Crystal, System, Functional, Remark, Core-level Zn 2p binding-energy shift (relative to its element's mean in the defect-free film) [eV]
amorphous InGaZnO4, "Zn atom (with a share of the trapped electrons; neighbours O at 1.94, 2.03 and 2.13 Å; nearest metal Zn at 2.48 Å; 6.02 Å from the defect) at interstitial H (charge -1; as a hydroxyl; nearest metals Zn at 2.3 Å, In at 2.4 Å, Zn at 2.4 Å, Zn at 2.5 Å and Zn at 2.8 Å)", HSE06 ΔSCF on r²SCAN geometries, "not checked against measurements; a learned potential made the glass; it may ionize in a larger cell; metals trap two of the electrons, and in HSE06 such forms are almost never as stable as charge +1; includes a lasting rearrangement of the glass; without the cell's charged background, about 0.2 eV higher per unit of positive charge", -1.06